First-principles data

With PBEsol, we obtain for orthorhombic CsGaH₄ (Pnma) a degree of compensation of positive thermal expansion by NTE modes at room temperature, calculated with PBEsol of 0.0 %.